{"compound": "W3Sn2", "space_group": "P-3m1", "method": "PET-MAD, harmonic, on a structure that the potential relaxed and DFT didn't", "wavenumber of the lowest-lying q = 0 optical phonon computed with an ML potential (negative for an unstable mode) [1/cm]": 5, "maximum phonon frequency at Γ from a machine-learned interatomic potential (no NAC) [1/cm]": 192, "minimum phonon frequency over cell-doubling q-points with a machine-learned interatomic potential (negative values denote imaginary frequencies) [1/cm]": 2, "imaginary soft-mode frequency from an ML potential (most negative value, 0 if none) [1/cm]": 0, "maximum phonon frequency (machine-learning potential) [1/cm]": 202, "MLIP-predicted mean phonon wavenumber [1/cm]": 137}